Relaxed structures from a DFT study of Zn on Si's site near the interface of amorphous SiO2 on amorphous InGaZnO4

They can include metastable forms and reference structures, such as a clean host or a free molecule. Learned potentials proposed many of the starting structures, and made any amorphous part.

A periodic cell (Ga20In20O150Si34Zn21, charge +4), relaxed in HSE06:
245
Lattice="11 0 0 0 11 0 0 0 26.3236" pbc="T T T"
Si 9.43 10.114 0.036
O 10.173 0.507 0.081
O 7.773 10.239 0.193
O 6.307 1.984 0.32
Zn 9.678 2.231 0.317
Si 2.855 7.761 0.327
Zn 0.362 5.863 0.52
Ga 6.274 0.243 0.737
O 9.433 6.065 0.713
O 6.701 7.48 0.817
O 1.308 7.6 0.809
O 2.318 2.458 0.944
In 5.162 6.112 0.962
O 9.896 9.107 1.232
O 2.964 10.542 1.23
O 3.945 7.896 1.551
O 9.063 3.14 1.881
In 8.564 7.535 1.851
O 0.817 4.771 2.176
Ga 0.5 8.628 2.244
In 1.95 0.951 2.387
Zn 2.607 3.959 2.377
O 4.201 5.145 2.528
O 5.88 10.861 2.473
Zn 4.39 9.461 2.643
Ga 10.547 3.601 2.876
Zn 7.732 2.344 2.959
O 10.369 7.337 3.148
O 0.605 10.379 3.113
O 5.937 2.73 3.337
O 0.358 2.042 3.35
O 1.896 8.214 3.427
O 7.88 8.551 3.546
O 3.042 2.453 3.625
O 6.851 5.517 3.682
Zn 3.403 7.011 3.747
Ga 5.38 4.413 3.786
Zn 7.265 10.324 3.805
O 3.391 10.758 3.758
Zn 0.544 5.983 4.004
O 8.392 0.916 4.109
In 4.912 1.132 4.151
O 4.872 8.182 4.331
Ga 1.931 9.817 4.397
O 10.133 4.447 4.502
Zn 6.566 7.327 4.583
In 10.438 0.673 4.657
O 2.298 5.733 4.694
In 9.524 8.133 4.902
In 8.201 4.902 5.226
Ga 2.424 2.109 5.338
O 6.136 10.876 5.359
O 4.685 4.59 5.503
O 1.481 0.539 5.559
O 10.291 9.83 5.638
O 8.133 6.882 5.721
O 7.129 3.274 5.956
O 2.439 9.016 5.951
O 4.136 1.824 6.059
O 10.968 6.979 6.102
Zn 4.884 9.21 6.076
Ga 2.977 4.956 6.242
In 7.659 1.226 6.296
O 9.791 1.838 6.376
O 1.671 3.469 6.37
Zn 10.666 3.589 6.359
Ga 1.587 7.604 6.707
Ga 5.45 3.525 6.873
O 9.245 4.849 7.234
O 6.075 8.022 7.2
O 2.693 6.347 7.407
In 1.908 10.489 7.436
Ga 9.937 6.588 7.641
Zn 9.913 9.887 7.555
O 8.057 10.636 7.597
O 4.133 10.139 7.67
Ga 4.418 0.938 7.792
O 5.984 1.878 7.843
O 3.749 3.911 7.862
Ga 7.407 8.953 7.997
O 9.099 8.141 8.138
O 6.242 4.734 8.214
O 1.354 8.595 8.335
O 2.651 1.244 8.374
Zn 10.086 1.618 8.414
Ga 2.147 3.022 8.41
O 0.153 0.002 8.484
Ga 7.983 4.121 8.451
Zn 5.695 6.684 8.56
O 0.309 3.218 8.728
O 8.281 2.351 8.814
O 0.227 6.09 8.881
In 2.186 6.903 9.463
Ga 6.709 1.452 9.607
O 4.222 7.612 9.557
Zn 4.571 4.203 9.682
O 6.812 9.205 9.744
O 4.961 0.619 9.832
Ga 10.671 4.585 9.807
In 4.673 9.563 9.827
O 8.821 4.89 9.95
Zn 0.767 9.575 10.055
O 2.877 3.071 10.209
O 5.925 2.997 10.618
O 3.457 5.567 10.649
O 6.278 6.254 10.562
In 2.965 1.12 10.815
O 2.725 10.092 10.775
O 10.204 10.348 10.902
O 7.657 0.851 11.079
O 1.344 7.969 11.146
In 8.255 9.764 11.071
Ga 7.924 5.901 11.255
O 0.547 4.991 11.359
Ga 4.717 6.767 11.379
O 9.947 2.601 11.51
Zn 2.399 4.26 11.622
O 8.987 7.293 11.762
Ga 10.541 0.879 11.87
O 1.25 1.465 12.037
O 5.745 2.755 12.049
In 8.018 2.701 12.073
O 4.745 8.539 12.056
In 0.111 6.895 12.39
O 7.606 4.667 12.606
In 2.666 8.955 12.712
Zn 10.982 3.794 12.804
O 3.619 1.23 12.865
O 7.593 9.499 13.008
O 4.481 5.835 13.192
Si 5.118 1.574 13.275
O 9.924 0.05 13.48
O 5.947 0.226 13.468
O 2.336 4.296 13.517
O 2.139 6.994 13.497
Ga 5.768 9.185 13.535
Zn 8.558 7.904 13.626
O 10.315 5.462 13.695
O 10.47 8.417 13.749
O 1.403 10.259 13.846
In 5.965 4.49 13.877
Zn 7.893 0.202 14.026
Si 3.001 5.707 13.974
In 1.841 1.49 14.067
O 8.325 2.119 14.133
Si 10.854 9.905 14.203
O 10.983 2.584 14.274
O 5.302 2.659 14.402
O 6.666 7.71 14.455
O 4.085 9.293 14.456
Si 9.586 2.558 15.092
Si 9.879 5.47 15.233
O 8.748 6.638 15.445
O 9.26 4.046 15.643
O 6.407 5.309 15.629
O 3.235 5.687 15.608
Si 7.098 6.727 15.685
O 10.499 10.056 15.78
O 2.241 1.849 15.985
O 0.222 5.762 16.119
Si 4.144 9.636 16.052
O 5.511 10.497 16.153
O 9.807 1.577 16.347
O 8.008 10.792 16.293
Si 9.599 0.021 16.695
O 2.899 10.434 16.66
O 4.392 3.702 16.927
O 4.355 8.318 16.93
Si 3.704 5.119 17.023
Si 6.609 0.185 17.087
O 6.358 1.776 17.113
O 6.809 7.369 17.125
Si 2.591 0.93 17.242
Si 0.599 5.586 17.646
Si 5.108 2.547 17.809
Si 5.374 7.489 17.859
O 2.198 4.888 17.994
O 4.55 6.084 17.984
O 3.915 1.47 18.05
O 9.949 10.75 18.229
O 1.373 0.844 18.315
O 10.568 4.572 18.337
O 0.745 7.024 18.335
O 6.639 10.6 18.576
Si 10.992 0.631 19.119
O 5.762 3.266 19.111
O 5.782 8.186 19.248
O 10.206 2.041 19.354
O 2.789 8.351 19.496
Si 10.54 3.577 19.627
Si 1.486 7.432 19.716
Si 2.269 4.558 19.783
Si 6.041 9.705 19.775
O 1.075 3.58 20.127
O 3.558 3.769 20.204
O 4.561 10.187 20.241
Si 5.162 3.971 20.432
O 1.998 6.019 20.377
O 0.246 10.878 20.515
O 5.287 5.558 20.629
O 9.575 4.25 20.728
O 0.478 8.23 20.674
Si 3.549 9.05 20.773
O 7.015 9.81 21.036
Si 0.797 9.658 21.412
O 4.301 7.904 21.612
O 5.777 3.231 21.712
O 2.39 9.751 21.652
Si 5.057 6.51 21.943
O 2.218 1.667 22.126
Si 9.336 4.013 22.301
O 6.618 6.855 22.268
O 3.378 1.514 22.351
O 8.313 2.788 22.481
Si 7.095 10.396 22.547
O 6.465 0.886 22.627
Si 6.744 2.454 22.725
O 9.053 7.927 22.773
O 0.105 9.611 22.86
O 8.677 10.551 22.89
O 10.78 3.776 23.009
O 8.674 5.309 23.054
O 4.245 5.751 23.088
Si 7.959 6.795 23.098
Si 9.615 9.337 23.366
O 6.414 9.402 23.595
O 6.46 3.011 24.227
Zn 2.854 5.704 24.271
Si 0.32 3.903 24.527
O 7.582 6.859 24.686
O 1.477 2.794 24.805
O 1.018 5.323 24.928
O 9.583 9.252 24.988
O 3.057 0.753 25.261
In 6.66 8.685 25.426
O 4.105 3.174 25.508
O 9.947 3.74 25.457
O 2.949 8.953 25.533
Si 2.729 2.281 25.71
Si 5.734 3.122 25.656
In 8.273 5.156 25.674
O 3.453 6.377 26.005
Si 3.486 10.403 26.045
O 5.125 10.216 26.05
O 6.299 4.567 26.255

A periodic cell (Ga20In20O150Si34Zn21, charge +6), relaxed in HSE06:
245
Lattice="11 0 0 0 11 0 0 0 26.3236" pbc="T T T"
Si 9.442 10.091 0.035
O 10.196 0.477 0.106
O 7.784 10.214 0.193
O 6.346 1.961 0.301
Zn 9.666 2.198 0.278
Si 2.853 7.723 0.352
Zn 0.343 5.837 0.488
Ga 6.292 0.222 0.731
O 9.421 6.021 0.681
O 6.669 7.479 0.815
O 1.309 7.556 0.84
O 2.3 2.419 0.916
In 5.177 6.07 0.95
O 9.9 9.076 1.23
O 2.998 10.527 1.239
O 3.921 7.855 1.603
In 8.55 7.508 1.801
O 9.067 3.085 1.869
O 0.827 4.723 2.193
Zn 2.624 3.873 2.302
Ga 0.481 8.59 2.251
In 1.949 0.906 2.376
O 5.893 10.852 2.474
O 4.153 5.151 2.561
Zn 4.425 9.455 2.642
Zn 7.71 2.33 2.937
Ga 10.537 3.53 2.865
O 10.343 7.285 3.117
O 0.619 10.336 3.115
O 5.91 2.697 3.316
O 0.377 1.998 3.368
O 1.849 8.14 3.487
O 7.868 8.524 3.506
O 3.033 2.412 3.62
Zn 3.439 6.977 3.587
O 6.832 5.474 3.659
Ga 5.367 4.374 3.782
Zn 7.297 10.31 3.784
O 3.393 10.713 3.78
Zn 0.517 5.893 3.875
O 8.391 0.924 4.123
In 4.915 1.096 4.161
O 4.855 8.158 4.345
Ga 1.933 9.783 4.408
O 10.132 4.388 4.493
Zn 6.551 7.296 4.52
In 10.431 0.639 4.642
O 2.243 5.893 4.856
In 9.492 8.077 4.867
In 8.201 4.885 5.215
Ga 2.413 2.05 5.335
O 6.165 10.841 5.354
O 4.666 4.524 5.501
O 1.468 0.477 5.593
O 10.209 9.808 5.589
O 8.083 6.858 5.697
O 7.142 3.243 5.936
O 2.322 8.937 5.986
O 4.12 1.772 6.064
O 10.924 6.957 6.065
Ga 1.729 7.247 6.135
Zn 4.993 9.202 6.084
In 7.66 1.193 6.296
Ga 3.016 4.85 6.319
O 9.824 1.768 6.436
O 1.669 3.432 6.359
Zn 10.656 3.557 6.364
Ga 5.486 3.49 6.879
O 9.258 4.839 7.229
O 6.122 8.032 7.255
O 2.708 6.336 7.382
In 1.965 10.415 7.436
Zn 9.895 9.863 7.47
Ga 9.991 6.579 7.64
O 4.143 10.11 7.642
O 8.074 10.649 7.661
Ga 4.419 0.91 7.808
O 5.995 1.847 7.83
O 3.747 3.854 7.879
O 9.149 8.137 8.148
Ga 7.445 8.949 8.07
O 6.239 4.72 8.204
O 2.626 1.186 8.394
Zn 10.041 1.609 8.463
Ga 2.141 2.967 8.451
Ga 7.99 4.148 8.465
O 1.398 8.71 8.53
Zn 5.71 6.685 8.579
O 0.11 10.911 8.575
O 8.275 2.376 8.842
O 0.304 3.171 8.765
O 0.273 6.044 8.853
In 2.204 6.903 9.369
Ga 6.726 1.438 9.612
O 4.223 7.62 9.563
Zn 4.582 4.204 9.7
O 4.971 0.605 9.816
Ga 10.671 4.578 9.819
O 6.843 9.192 9.808
O 8.831 4.942 9.943
In 4.694 9.554 9.888
Zn 0.612 9.561 9.984
O 2.891 3.054 10.224
O 5.927 2.976 10.612
O 3.429 5.579 10.622
O 6.257 6.227 10.558
In 2.987 1.113 10.864
O 2.765 10.089 10.869
O 1.204 8.038 11.029
O 10.255 10.359 10.984
O 7.699 0.839 11.076
In 8.26 9.75 11.16
Ga 7.912 5.926 11.261
O 0.532 5.036 11.366
Ga 4.701 6.768 11.382
O 9.95 2.641 11.514
Zn 2.381 4.274 11.605
O 8.949 7.353 11.768
Ga 10.57 0.947 11.936
O 5.764 2.751 12.048
O 1.274 1.522 12.065
In 8.018 2.704 12.098
O 4.778 8.54 12.07
In 0.08 6.934 12.384
O 7.609 4.684 12.604
Zn 10.988 3.852 12.834
In 2.711 9.054 12.768
O 3.625 1.25 12.906
O 7.62 9.516 13.097
O 4.471 5.837 13.172
Si 5.132 1.589 13.293
O 2.151 7.047 13.377
O 9.913 0.07 13.476
O 5.957 0.237 13.459
O 2.287 4.35 13.502
Ga 5.782 9.185 13.566
O 10.291 5.514 13.697
Zn 8.566 7.904 13.686
O 10.484 8.445 13.751
In 5.975 4.521 13.892
Si 2.987 5.748 13.943
O 1.397 10.313 13.874
Zn 7.873 0.226 14.113
In 1.853 1.548 14.107
O 8.321 2.139 14.151
Si 10.852 9.936 14.218
O 10.966 2.603 14.265
O 5.325 2.683 14.406
O 6.634 7.691 14.457
O 4.09 9.325 14.471
Si 9.582 2.588 15.109
Si 9.869 5.507 15.245
O 8.733 6.673 15.456
O 9.258 4.08 15.645
O 3.213 5.749 15.576
O 6.408 5.314 15.655
Si 7.078 6.742 15.708
O 10.472 10.081 15.785
O 2.214 1.933 16.02
O 0.218 5.802 16.11
Si 4.139 9.694 16.069
O 5.513 10.544 16.15
O 8.002 10.838 16.311
O 9.816 1.608 16.359
O 2.893 10.512 16.642
Si 9.596 0.054 16.717
O 4.381 3.753 16.899
Si 3.685 5.169 16.997
O 4.336 8.382 16.953
Si 6.597 0.234 17.104
O 6.351 1.824 17.11
O 6.784 7.409 17.132
Si 2.582 0.995 17.26
Si 0.596 5.631 17.641
Si 5.103 2.608 17.794
Si 5.351 7.535 17.871
O 2.19 4.923 17.977
O 4.522 6.131 17.968
O 3.912 1.531 18.058
O 9.954 10.781 18.247
O 1.376 0.887 18.34
O 10.565 4.619 18.334
O 0.755 7.072 18.315
O 6.617 10.643 18.587
Si 10.988 0.676 19.135
O 5.755 3.33 19.094
O 5.764 8.223 19.262
O 10.195 2.083 19.36
O 2.799 8.384 19.505
Si 10.535 3.622 19.62
Si 1.487 7.471 19.703
Si 2.265 4.594 19.766
Si 6.04 9.739 19.79
O 1.075 3.609 20.116
O 3.546 3.796 20.21
O 4.567 10.221 20.285
Si 5.154 4.006 20.425
O 1.989 6.053 20.361
O 0.257 10.937 20.54
O 5.277 5.588 20.635
O 9.582 4.304 20.728
O 0.474 8.272 20.654
Si 3.552 9.071 20.791
O 7.033 9.834 21.036
Si 0.79 9.685 21.408
O 4.292 7.925 21.638
O 5.738 3.226 21.704
O 2.387 9.788 21.658
O 2.32 1.724 22.027
Si 5.058 6.532 21.955
O 3.412 1.366 22.153
Si 9.34 4.029 22.291
O 6.625 6.861 22.267
O 8.304 2.81 22.441
O 6.457 0.9 22.627
Si 7.096 10.409 22.551
Si 6.742 2.47 22.704
O 9.059 7.933 22.768
O 0.105 9.631 22.858
O 8.672 10.562 22.92
O 10.786 3.763 22.992
O 8.683 5.309 23.092
O 4.26 5.765 23.108
Si 7.964 6.806 23.096
Si 9.618 9.342 23.367
O 6.395 9.417 23.588
O 6.477 3.029 24.214
Zn 2.857 5.712 24.268
Si 0.336 3.876 24.507
O 1.51 2.765 24.748
O 7.581 6.867 24.685
O 1.033 5.291 24.931
O 9.601 9.235 24.988
O 3.053 0.709 25.24
O 9.97 3.706 25.442
In 6.657 8.677 25.407
O 4.122 3.122 25.506
Si 5.754 3.098 25.647
In 8.281 5.128 25.604
O 2.956 8.915 25.563
Si 2.736 2.243 25.685
O 3.454 6.341 26.032
Si 3.498 10.373 26.046
O 5.133 10.195 26.054
O 6.307 4.543 26.259

A periodic cell (Ga20In20O150Si35Zn20), relaxed in r2SCAN:
245
Lattice="11 0 0 0 11 0 0 0 26.3236" pbc="T T T"
O 6.704 4.38 0.037
O 4.113 6.97 0.05
Si 9.483 10.198 0.149
O 6.685 1.718 0.314
O 7.856 10.017 0.349
O 4.577 10.204 0.269
O 9.952 0.679 0.634
Zn 8.654 2.173 0.631
O 1.444 7.357 0.604
O 1.795 2.291 0.713
O 4.484 3.449 0.685
O 6.532 7.375 0.683
Ga 6.246 10.941 0.701
O 9.392 6.191 0.754
O 1.857 10.21 0.792
O 10.153 9.088 1.141
In 5.4 5.667 1.247
Zn 0.177 6.045 1.31
In 8.376 7.892 1.368
In 0.83 0.766 1.743
Zn 2.726 3.656 1.913
Ga 0.98 8.675 1.934
O 8.931 3.209 2.216
O 0.862 4.588 2.337
O 6.064 10.638 2.493
O 3.793 5.323 2.578
Zn 4.482 9.417 2.618
O 2.673 8.514 2.856
Ga 10.52 3.511 3.033
O 0.056 7.299 3.05
O 5.864 2.65 3.198
O 6.365 5.42 3.186
O 0.599 10.181 3.192
O 8.105 8.5 3.315
O 3.475 0.004 3.363
O 0.387 1.943 3.388
Zn 7.713 2.554 3.538
O 3.236 2.977 3.704
Ga 4.911 4.181 3.684
Zn 3.52 6.95 3.683
Zn 7.489 10.243 3.809
In 5.089 0.998 4.093
Zn 0.738 5.732 4.125
Zn 6.675 7.126 4.101
O 8.52 0.853 4.212
O 5.045 8.163 4.203
Ga 2.211 9.973 4.158
In 9.78 7.986 4.595
O 10.25 4.412 4.661
In 10.579 0.541 4.757
O 2.375 6.108 5.027
Ga 2.57 2.163 5.184
O 8.197 6.802 5.289
O 6.293 10.738 5.342
O 1.685 0.547 5.455
O 4.799 4.606 5.503
O 7.261 3.077 5.561
In 8.26 4.859 5.638
O 10.138 9.71 5.622
O 2.458 8.997 5.681
O 4.266 1.784 5.957
Zn 5.201 9.122 5.987
O 0.057 6.959 6.092
In 7.896 1.11 6.36
O 10.048 1.785 6.385
O 1.882 3.487 6.403
Ga 3.185 4.943 6.353
Zn 10.856 3.564 6.461
Ga 1.831 7.46 6.478
Ga 5.627 3.446 6.742
O 6.246 7.925 7.16
In 2.082 10.398 7.298
O 9.483 4.795 7.374
O 2.972 6.364 7.474
Zn 10.057 9.713 7.546
O 4.285 10.056 7.548
O 6.175 1.781 7.619
O 6.694 4.844 7.617
Ga 4.553 0.88 7.693
Ga 10.177 6.545 7.686
O 8.192 10.538 7.718
O 4.049 3.85 7.929
Ga 7.538 8.839 8.023
O 9.222 8.015 8.193
O 1.518 8.522 8.181
O 2.788 1.18 8.274
Zn 10.329 1.526 8.407
Ga 2.393 2.962 8.419
O 0.32 10.88 8.398
O 8.52 2.218 8.543
Zn 5.782 6.564 8.46
Ga 7.974 3.999 8.705
O 0.54 3.136 8.787
O 0.46 6.016 8.893
Ga 6.886 1.435 9.422
In 2.349 6.933 9.432
O 4.389 7.593 9.549
O 5.099 0.659 9.689
Ga 10.812 4.53 9.776
O 6.921 9.05 9.764
In 4.828 9.564 9.788
Zn 4.828 4.043 9.866
O 6.622 3.28 9.952
O 8.988 4.888 9.992
Zn 0.935 9.615 9.983
O 3.116 3.011 10.238
O 6.359 6.107 10.446
O 3.556 5.515 10.621
O 2.88 10.097 10.741
O 7.703 0.732 10.921
O 10.375 10.4 10.867
In 3.168 1.103 10.963
In 8.425 9.714 11.005
O 1.427 7.998 11.097
Ga 7.992 5.867 11.272
Ga 4.84 6.715 11.348
O 0.594 4.946 11.396
O 9.824 2.562 11.456
Zn 2.42 4.24 11.569
O 9.043 7.308 11.705
Ga 10.642 0.943 11.875
In 7.783 2.674 11.851
O 1.337 1.635 11.999
O 4.831 8.512 12.051
O 5.758 2.555 12.388
In 0.206 6.915 12.377
O 7.672 4.656 12.629
Zn 10.602 3.867 12.691
In 2.766 8.953 12.736
O 7.681 9.514 12.939
O 3.665 1.117 13.044
O 4.649 5.744 13.107
O 9.992 0.086 13.439
O 2.266 6.894 13.403
Si 5.159 1.551 13.549
O 2.538 4.197 13.497
Ga 5.84 9.211 13.528
Zn 8.594 7.896 13.59
O 6.002 0.164 13.658
O 10.305 5.536 13.699
O 10.488 8.418 13.716
O 1.444 10.19 13.765
Zn 7.973 0.242 13.871
In 6.01 4.225 13.94
Si 3.194 5.656 13.922
In 1.992 2.069 14.013
O 8.295 2.145 14.082
O 10.938 2.711 14.184
Si 10.911 9.915 14.16
O 6.677 7.703 14.35
O 4.181 9.269 14.514
O 5.131 2.53 14.811
Si 9.555 2.593 15.033
Si 9.829 5.509 15.243
O 8.705 6.691 15.43
O 3.503 5.701 15.51
O 9.194 4.071 15.606
O 6.445 5.287 15.581
Si 7.045 6.741 15.615
O 10.453 10.061 15.727
O 2.228 2.153 15.987
Si 4.162 9.777 16.07
O 0.095 5.799 16.184
O 9.852 1.597 16.265
O 5.498 10.66 16.305
O 2.867 10.648 16.44
O 7.996 10.868 16.458
Si 9.611 0.054 16.679
Si 3.663 5.193 17.048
O 6.689 7.474 17.002
Si 2.603 1.109 17.126
O 4.483 3.826 17.112
O 4.265 8.546 17.096
Si 6.618 0.289 17.264
O 6.408 1.886 17.446
O 2.157 5.038 17.651
Si 0.65 5.615 17.677
Si 5.319 7.593 17.863
O 3.896 1.505 18.038
Si 5.061 2.632 18.008
O 4.516 6.205 17.994
O 1.386 0.963 18.17
O 10.034 10.795 18.208
O 0.648 7.095 18.338
O 10.659 4.654 18.538
O 6.637 10.636 18.743
Si 0.06 0.761 19.025
O 10.243 2.134 19.232
O 5.839 8.191 19.279
O 5.43 3.228 19.485
O 2.706 8.19 19.624
Si 10.386 3.633 19.76
Si 1.253 7.493 19.769
Si 5.957 9.709 19.874
O 4.417 10.123 20.196
O 3.13 4.103 20.285
O 0.459 0.151 20.453
O 0.282 8.53 20.54
O 9.029 3.989 20.599
Si 4.676 3.929 20.733
O 1.414 6.156 20.652
O 0.619 3.687 20.803
Si 3.484 8.961 20.828
Si 1.854 4.674 21.072
O 5.223 5.392 21.147
O 6.745 9.83 21.27
Si 0.765 9.857 21.35
O 4.375 7.897 21.65
O 2.337 9.682 21.723
O 4.766 2.946 22.024
O 6.952 7.088 22.016
Si 5.35 6.679 22.133
Si 8.716 3.888 22.177
O 7.272 3.297 22.555
O 2.228 4.713 22.628
O 10.962 10.029 22.72
O 8.86 5.383 22.846
Si 6.784 10.378 22.811
O 6.152 0.873 22.862
O 9.828 2.947 22.908
O 9.274 8.061 22.931
Si 5.945 2.456 23.006
Si 8.184 6.875 23.02
O 8.38 10.576 23.09
Si 9.598 9.584 23.419
O 5.037 6.4 23.674
O 6.123 9.443 23.932
Si 1.894 4.752 24.18
Si 10.486 3.109 24.367
O 5.569 2.802 24.544
O 0.294 4.526 24.466
O 7.714 6.831 24.584
O 0.523 1.92 24.726
O 2.634 3.457 24.848
O 2.209 6.207 24.755
O 9.9 9.73 24.999
In 5.732 7.764 25.062
O 2.835 0.687 25.182
O 2.831 8.853 25.17
Si 2.006 2.075 25.431
O 9.266 3.288 25.443
In 8.427 5.199 25.617
Si 2.643 7.339 25.818
Si 3.047 10.266 25.987
Si 5.758 3.043 26.135
